Calculated properties

r2SCAN run on orthorhombic Y₃Al₄ in Immm finished: shear modulus = 52 GPa, Young's modulus = 124 GPa
the study of a defect (r2SCAN+rVV10, against HSE06's band edges) run on triclinic In₅SnSb₃Te in P1, interstitial arsenic atom (Asᵢ) finished: defect's formation energy in mid-gap, under the growth that favours it = 2.27 eV, interstitial's formation energy in mid-gap, from its element = 1.55 eV
r2SCAN+rVV10 run on rhombohedral Bi₃SbSe₆ in R-3m finished: volume = 28.6 Å³/atom
r2SCAN+rVV10 run on tetragonal Ba₃Rh₄Ge₁₆ in I4/mmm finished: formation energy = -0.43 eV/atom
r2SCAN+rVV10 run on tetragonal Ag₂CdSiS₄ in I-42m finished: volume = 21.9 Å³/atom
r2SCAN run on monoclinic Mg₂Ag₅Ga₃(1 0 1) slab in C2/c finished: surface energy = 0.85 J/m2
DD-r2SCANH with spin-orbit coupling run on orthorhombic Mg₂ZnSeS₂ in Cmc2₁ finished: calculated band gap = 4.69 eV
r2SCAN+rVV10 run on monoclinic CuAuTe₄(1 1 -1) slab in P2/c finished: work function = 5.06 eV
HSE06 run on orthorhombic BaCaZnS₃ in Pnma finished: formation energy = -1.85 eV/atom
rev-vdW-DF2 run on RbInTe in Pnma finished: formation energy = -0.62 eV/atom
r2SCAN run on tetragonal Pd₅TlSi in P4/mmm finished: density = 11.34 g/cm³, energy above competing phases = -5 meV/atom, cohesive energy = 4.36 eV/atom, states at Fermi level = 0.34 per eV per atom
HSE06 run on monoclinic Ag₂Nb₄O₁₁ in Cc finished: formation energy = -2.28 eV/atom
r2SCAN run on orthorhombic Y₅Sn₄(2 0 1) slab in Cmce finished: work function = 3.73 eV
r2SCAN run on PuNi3-type PrNi₃ (remark: 4f moments left out; the magnetic order is undecided) finished: net magnetic moment = 0.13 μB/atom; vs experiment: saturation moment per atom 0.393 μB
the study of a molecule's splitting in DFT (r2SCAN, on a path from the gas that only a learned potential relaxed) run on orthorhombic BaCoSi₂(0 1 0) slab in Cmcm (remark: on (010)) finished: barrier to splitting gaseous H2O in r2SCAN = 0.00 eV
band alignment in G0W0 (on r2SCAN's bands) run on pyrochlore Bi₂Sn₂O₇(1 1 0) slab (remark: the crystal distorts in a learned potential) finished: ionisation energy by G0W0 = 7.41 eV, electron affinity by G0W0 at the most stable face = 3.32 eV
r2SCAN run on monoclinic BaSiO₃ in C2/c, neutral vacancy on the silicon sublattice (V_Si), Si-rich regime finished: formation energy = 11.52 eV
r2SCAN run on orthorhombic Pt₅In in Cmmm, interstitial carbon atom (Cᵢ) finished: binding energy of one added C atom = -1.81 eV, volume that one added C atom takes up = 12.0 Å³, change of the cell's net moment with one C atom added = 0.00 μB
r2SCAN run on MnNi2 in I41/amd, (116) surface (remark: on (116), O next to Mn, H to Mn and Ni) finished: barrier to splitting adsorbed H2O in r2SCAN = 0.68 eV, barrier to splitting gaseous H2O in r2SCAN = 0.12 eV, transition-state energy for splitting H2O in r2SCAN = 0.117 eV
r2SCAN run on hexagonal HfZr₂ in P6/mmm finished: calculated band gap = 0.00 eV; vs experiment: HfZr2 (phase not stated): band gap 0 eV (a metal, no gap)
HSE06 run on hexagonal Ba₃H₅I in P-6m2 finished: calculated least direct gap = 3.57 eV
r2SCAN+rVV10 run on HgZnSn2Sb4 in I-4, (213) surface finished: surface energy = 0.59 J/m2
r2SCAN run on triclinic La₂W₁₉O₅₇(1 0 2) slab in P-1 finished: surface energy = 1.08 J/m2
r2SCAN run on orthorhombic Cd₄Te₃Se in Pmm2 finished: formation energy = -0.61 eV/atom